AgBeSb (space group P6₃mc) by PET-MAD-S 1.6 (machine-learned potential) → volume 19.9 Å³/atom
fcc Pm by optB88-vdW → volume 33.1 Å³/atom
RuIr₂NbO₈ (space group Cmm2), uniaxial [001] strain of -1.6% by MACE-MPA-0 (machine-learned potential) → volume 11.4 Å³/atom
InAlO₃ (space group Pm3̄m) by SevenNet-l3i5 (machine-learned potential) → volume 10.3 Å³/atom